With r2SCAN+rVV10, we obtain for the (10-11) surface of skutterudite Sn3Ir2Te3 (R-3) a WF of 4.56 eV. Calculations on a (102)-oriented surface of MoPd (Pmma) with r2SCAN yield a WF of 4.64 eV.